DFT results

| Compound | Space group | System | Functional | Surface energy [J/m²] |
|---|---|---|---|---|
| La₄N₂SSe₂(010) surface | C2/m | 4.0 Å thick layer | PBEsol | 0.73 |